DFT results

α-cristobalite SiO2(101) surface with 4.9 single silanol groups/nm², reaction O-H* + POCl3 → O-POCl2* + HCl (first ligand exchange), periodic cell with a 1.63 nm² cross section; r2SCAN+rVV10; highest occupied level of the slab (after the step, with any gaseous product gone, relative to vacuum) -7.92 eV; lowest unoccupied level of the slab (after the step, with any gaseous product gone, relative to vacuum) -2.11 eV; change in the cell's outward dipole (after the step, with any gaseous product gone, from the surface before the step) 0.18 e Å